Computed values

| compound | space group | system | method | remark | largest atomic shift in the host crystal [angstrom] |
|---|---|---|---|---|---|
| tetragonal HfNi<sub>2</sub>B<sub>2</sub> | I4/mmm | neutral antisite Ni on the B sublattice (NiB), 25-atom cell | r²SCAN | - | 0.265 |
| tetragonal BaZnIn<sub>6</sub> | P4/mmm | neutral H interstitial (H<sub>i</sub>), 32-atom cell | r²SCAN | - | 0.226 |
| orthorhombic MgZnO<sub>2</sub> | Pmc2<sub>1</sub> | neutral interstitial Mg (Mg<sub>i</sub>), 32-atom cell | r²SCAN | - | 1.140 |
| tetragonal Y<sub>5</sub>ScAl<sub>4</sub> | P4/mmm | neutral Sc-site vacancy (VSc), 40-atom cell | r²SCAN | - | 0.167 |
| monoclinic Ba<sub>2</sub>Pd<sub>6</sub>BAs | C2/m | neutral H interstitial (H<sub>i</sub>), 30-atom cell | r²SCAN | - | 0.070 |
| rhombohedral Nb<sub>3</sub>Ru<sub>4</sub>Ga | R-3m | neutral Nb-site vacancy (VNb) (14-fold site), 32-atom cell | r²SCAN | - | 0.109 |
| Pt3In | C2/m | neutral H interstitial, 32-atom cell | r²SCAN | - | 0.042 |
| trigonal In<sub>3</sub>NP<sub>2</sub> | P3m1 | neutral In-site vacancy (VIn) (next to 1 N), under +0.8% of biaxial strain in the (0001) plane ({111} on the underlying cubic axes), 24-atom cell | GGA-PBEsol | - | 0.391 |
| In8P5As3 | P3m1 | neutral In interstitial, 48-atom cell | r²SCAN | - | 0.279 |
| orthorhombic Ba<sub>2</sub>MnS<sub>3</sub> | Pnma | neutral H interstitial (H<sub>i</sub>), 48-atom cell | r²SCAN | not the ground state | 0.158 |
| monoclinic Si<sub>6</sub>CGe<sub>5</sub> | Pm | neutral interstitial C (C<sub>i</sub>), 24-atom cell | r²SCAN | - | 0.665 |
| hexagonal Yb<sub>2</sub>Sn | P6<sub>3</sub>/mmc | neutral Xe interstitial (Xe<sub>i</sub>), 36-atom cell | r²SCAN | - | 2.740 |